We ran r2SCAN on a Ti₂Ce₅O₁₂(11-1) slab (space group C2/m) and found that its work function is 2.72 eV.

When the (105) surface of Mg7Au2In (space group P4/mmm) is calculated with r2SCAN+rVV10, the work function is 3.91 eV.

When GeSbTe₃ (space group R3m) is calculated with Ziman's formula (on r2SCAN's electron-phonon coupling, with PBEsol's spin-orbit correction), the rise of the phonon-limited resistivity with temperature at 300 K in r2SCAN, with any correction for spin-orbit coupling is 0.341 % per K.

When La₄Pb₂I₃ (space group P-3m1) is calculated with rev-vdW-DF2, the magnetic moment is 0.00 μB per atom.

When As2Se3 (space group R-3m) is calculated with HSE06, the calculated band gap is 0.83 eV. Experiment gives As2Se3 (amorphous) an optical gap of 1.75 eV (approximate).

When NpPt4Ag (space group F-43m) is calculated with r2SCAN+rVV10, the magnetic moment is 0.00 μB per atom.

When In₂Mg₃S₆ (space group R3) is calculated with r2SCAN, the density is 3.01 g/cm³, the energy above competing phases is 55 meV/atom and the cohesive energy is 3.73 eV/atom.

We ran full matrix elements in PBEsol, on HSE06's bands on chalcopyrite SnBeAs₂ and found that its hole mobility from full matrix elements is 710 cm²/(V s).

We ran r2SCAN on Cu₂ZrSi₂ (space group I4/mmm) and found that its width of the hyperbolic range of photon energy is 0.00 eV, its chroma C* is 2, its lightness L* is 78, its redness a* is 0.00, its yellowness b* is 2 and its least plasma energy over polarisations is 2.96 eV.

When a Ni₉Re₇(112) slab (space group I4/mmm) is calculated with r2SCAN, the surface energy is 2.85 J/m².

We ran r2SCAN+rVV10 on Ti₂Ca₃O₇ (space group Cmc2₁) and found that its volume is 11.8 Å³ per atom.

When ZnNi₂Ba₂ (space group R-3m) is calculated with r2SCAN+rVV10, the density is 5.39 g/cm³, the energy above competing phases is 5 meV/atom, the cohesive energy is 3.29 eV/atom and the states at Fermi level is 0.84 per eV per atom.

We ran r2SCAN on Pt₁₂Si₅ (space group I4/m) and found that its volume is 14.8 Å³ per atom.

We ran r2SCAN+U, with HSE06's ε∞ on CuNiO2 (space group C2/m) and found that its highest vibration at Γ, with the longitudinal shift is 624 cm⁻¹ and its static birefringence is 0.3.

We ran HSE06 on RaNb8O14 (space group Pbam) and found that its calculated least direct gap is 0.86 eV.

When beta-tantalum oxynitride (space group P2₁/c) is calculated with Meep, on r2SCAN+rVV10 with the gap of HSE06, the efficiency of a flat lens's zone at 633 nm is 75.9 %.

We ran HSE06 on LaWBO6 (space group P21) and found that its magnetic moment is 0.00 μB per atom.

When Mo₂MgLa₄O₁₂ (space group C2/m) is calculated with r2SCAN, the bulk modulus is 120 GPa.

When SnZr₂N (space group P6₃/mmc) is calculated with anisotropic Eliashberg theory in r2SCAN, the superconducting temperature by anisotropic Eliashberg theory in r2SCAN is 2.4 K.

We ran HSE06 on AlLaBaO₄ (space group P2₁2₁2₁) and found that its calculated least direct gap is 6.12 eV.

We ran r2SCAN on InZr₄N₂ (space group P6₃/mmc) and found that its volume is 17.1 Å³ per atom.

We ran r2SCAN+rVV10 on NaHgCl₃ (sodium trichloromercurate) (space group Pnma) and found that its formation energy is -1.32 eV per atom.

We ran r2SCAN on FeAg₂I₄ (space group I-42m) and found that its formation energy is -0.32 eV per atom.

We ran HSE06 on CaGeTe₂ (space group Pm) and found that its volume is 31.0 Å³ per atom.